Computed values

interstitial O at the asymmetric 64° grain boundary (8 -9 1 12)/(3 2 -5 -18) in hcp Ru, site ranked 2 of 159 from the most stable by a learned potential, 0.8 solute atoms per nm² | DFT-PBEsol (remark: not checked against measurements) | segregation energy relative to the most stable bulk Ru site (negative = bound) -2.58 eV